Calculated properties

When a neutral As vacancy (site 1 of 5) in Ga4B2As5Sb (P3m1) (36-atom cell, from the pure elements) is calculated with MACE-MPA-0 (machine-learned potential), the formation energy is 1.90 eV.
When a Sc_Ni⁰ center (4-fold site) in Ni6ScP4 (P-6m2) (vs. pure elements, 33 atoms/cell) is calculated with MACE-MPA-0 (machine-learned potential), the formation energy is 0.85 eV.
When a Va_Pd⁰ center (site 1 of 3) in ZnPd4Y2Si3 (P-4m2) (vs. pure elements, 30 atoms/cell) is calculated with PBEsol, the formation energy is 2.25 eV.
We ran r²SCAN on a neutral Al vacancy in RhPtAl2 (Cmmm) (32-atom cell, from the pure elements) and found that its formation energy is 1.83 eV.
We ran HSE06 on a Va_Al⁰ center (13-fold site) in Al4CuCo3 (P4/mmm) (vs. pure elements, 32 atoms/cell) (remark: doubtful: it includes the strain energy of another functional's geometry) and found that its formation energy is 2.25 eV.
We ran SevenNet-l3i5 (machine-learned potential) on a Va_Ge⁰ center (6-fold site) in NiPt2Ge4 (R-3m) (vs. pure elements, 28 atoms/cell) and found that its formation energy is 1.75 eV.
When a neutral Cu interstitial in PbBrI (R-3m) (24-atom cell, from the pure elements) is calculated with HSE06+D3(BJ) (remark: doubtful: it includes the strain energy of another functional's geometry), the formation energy is 2.09 eV.
We ran LDA on a S_Pt⁰ center in a sheet of Pt2Hf2S3Se5 (vs. pure elements, 36 atoms/cell) (remark: doubtful: it includes the strain energy of another functional's geometry) and found that its formation energy is 1.71 eV.
When a Va_Ir⁰ center in IrSrGe3 (I4mm) (vs. pure elements, 25 atoms/cell) is calculated with PET-OMat-S (machine-learned potential), the formation energy is 2.11 eV.
We ran PET-OMat-S (machine-learned potential) on a Fe_Ti⁰ center in Pt2FeTi (P4/mmm) (vs. pure elements, 32 atoms/cell) and found that its formation energy is 1.93 eV.
We ran MACE-MPA-0+D3(BJ) (machine-learned potential) on a Zr_Hf⁰ center in ZrHfSe3Te (C2/m) (vs. pure elements, 36 atoms/cell) and found that its formation energy is 0.03 eV.
We ran mBEEF on a Va_Al⁰ center in Al2NaKSi2 (P4mm) (vs. pure elements, 48 atoms/cell) (remark: doubtful: it includes the strain energy of another functional's geometry) and found that its formation energy is 2.12 eV.
We ran HSE06 on a W_Pt⁰ center (next to 9 Pt and 3 W) in Pt5W (R32) (platinum-rich, 24 atoms/cell) (remark: doubtful: it includes the strain energy of another functional's geometry) and found that its formation energy is 1.67 eV.
When a H_i⁰ center in TiUCsTe5 (Pmma) (vs. pure elements, 32 atoms/cell) is calculated with PBEsol, the formation energy is 0.71 eV.
We ran r²SCAN+rVV10 on a Va_Ni⁰ center (site 1 of 2) in Ni2Y2Te (P-6m2) (vs. pure elements, 35 atoms/cell) (remark: doubtful: it includes the strain energy of another functional's geometry) and found that its formation energy is 1.10 eV.
When a Va_Mg⁰ center in InMgCa (P31m) (vs. pure elements, 27 atoms/cell) is calculated with HSE06 (remark: doubtful: it includes the strain energy of another functional's geometry), the formation energy is 1.43 eV.